[r²SCAN+rVV10] α-In₂Se₃-type monolayer of GaInTe₃ (Te-Ga-Te-In-Te from the bottom), relative to polar (tetrahedral site at bottom), AbCaB stacking with both metal sites octahedral and the middle anion centred, polar lattice (remark: not checked against measurements; the gap closes away from the polar form, so it's sensitive to the k-mesh): relative energy (polar phase set to zero) = 512.68 meV per 5-atom cell
[DFT-LDA] 2D α-In₂Se₃-like AlInSeTe₂ with the bottom-to-top atomic sequence Te-Al-Se-In-Te, relative to the fourfold-metal-below polar form, a polar AbBaC stacking on its own relaxed lattice (remark: not checked against measurements; the gap closes away from the polar form, so it's sensitive to the k-mesh): relative energy (polar phase set to zero) = 14.04 meV per 5-atom cell
[DFT (PBEsol)] α-In₂Se₃-type monolayer of In₂Se₂Te (Se-In-Te-In-Se from the bottom), in a form that is polar, but stacked as AbBaC, on the polar form's lattice (remark: not checked against measurements; rough, as the gap is nearly or fully closed; the gap closes away from the polar form, so it's sensitive to the k-mesh): relative energy (polar phase set to zero) = 5.40 meV per 5-atom cell
[r2SCAN meta-GGA] monolayer Al₂Te₃ in the α-In₂Se₃ structure, in a form with both metals fourfold, on the polar form's lattice (remark: not checked against measurements): relative energy (polar phase set to zero) = 161.87 meV per 5-atom cell
[DFT (PBEsol)] monolayer Ga₂Te₃ in the α-In₂Se₃ structure, in a form that is polar, but stacked as AbBaC, on its own relaxed lattice (remark: not checked against measurements; the gap closes away from the polar form, so it's sensitive to the k-mesh; the polar form is unstable): relative energy (polar phase set to zero) = 17.87 meV per 5-atom cell
[r²SCAN+rVV10] monolayer In₂Te₃ in the α-In₂Se₃ structure, lowest-lying structure retained from a 2×1-cell search, lattice of the polar form, space group P21 (remark: not checked against measurements; only roughly relaxed, and may have returned to the polar or another known form): relative energy (polar phase set to zero) = 28.00 meV per 5-atom cell, magnitude of the electrostatic potential step across it = 0.00 V, separation of the two outermost atomic planes = 7.25 Å
[r²SCAN+rVV10] 2D α-In₂Se₃-like AlGaSSe₂ with the bottom-to-top atomic sequence Se-Al-S-Ga-Se, relative to polar (tetrahedral site at bottom), AbCaB stacking with both metal sites octahedral and the middle anion centred, polar lattice (remark: not checked against measurements; the polar form has no barrier to reversal): relative energy (polar phase set to zero) = 401.90 meV per 5-atom cell
[DFT-LDA] α-In₂Se₃-type monolayer of In₂SeTe₂ (Te-In-Se-In-Te from the bottom), in a form that is polar, but stacked as AbBaC, on its own relaxed lattice (remark: not checked against measurements; the gap closes away from the polar form, so it's sensitive to the k-mesh): relative energy (polar phase set to zero) = 18.90 meV per 5-atom cell
[DFT-LDA] monolayer Ga₂Se₃ in the α-In₂Se₃ structure, at -1% biaxial strain, in a form with sixfold metals and the middle anion off-centre, on the polar form's lattice (remark: not checked against measurements; the gap closes away from the polar form, so it's sensitive to the k-mesh): relative energy (polar phase set to zero) = 99.81 meV per 5-atom cell
[DFT (PBEsol)] α-In₂Se₃-type monolayer of Ga₂Se₂Te (Se-Ga-Te-Ga-Se from the bottom), in a form that is polar, but stacked as AbBaC, on the polar form's lattice (remark: not checked against measurements; rough, as the gap is nearly or fully closed; the gap closes away from the polar form, so it's sensitive to the k-mesh; the polar form is unstable): relative energy (polar phase set to zero) = 0.83 meV per 5-atom cell
[r²SCAN+rVV10] α-In₂Se₃-type monolayer of GaInS₃ (S-Ga-S-In-S from the bottom), relative to polar (tetrahedral site at bottom), AbCaB stacking with both metal sites octahedral and the middle anion centred, polar lattice (remark: not checked against measurements): relative energy (polar phase set to zero) = 536.28 meV per 5-atom cell
[DFT (PBEsol)] an α-In2Se3-type monolayer of AlGaTe3 (Te-Al-Te-Ga-Te from the bottom), the polar form is the one with its fourfold metal below, in a form with the polarity reversed, on its own relaxed lattice (remark: not checked against measurements; rough, as the gap is nearly or fully closed; the gap closes away from the polar form, so it's sensitive to the k-mesh; the polar form is unstable): relative energy (polar phase set to zero) = -403.36 meV per 5-atom cell
[r2SCAN meta-GGA] an α-In2Se3-type monolayer of AlInSSe2 (Se-Al-S-In-Se from the bottom), the polar form is the one with its fourfold metal below, in a form that is polar, but stacked as AbBaC, on its own relaxed lattice (remark: not checked against measurements): relative energy (polar phase set to zero) = 2.30 meV per 5-atom cell